First-principles data

We ran PBEsol on Nb3WS6 [R3] and found that its a-axis lattice constant is 5.691 angstrom, its length of lattice vector c is 18.41 angstrom, its ρ is 6.319 g/cm^3 and its mean nearest-neighbour distance is 2.422 angstrom.
We ran HSE06 on PbGeSeO6 [P312] (-1.5% uniaxial strain along [0001]) and found that its a-axis lattice constant is 4.924 angstrom, its length of lattice vector c is 5.434 angstrom, its ρ is 6.619 g/cm^3, its mean nearest-neighbour distance is 1.890 angstrom, its minimum first-shell distance around Pb is 2.537 angstrom and its distance from lead to the furthest atom in its first coordination sphere is 2.537 angstrom.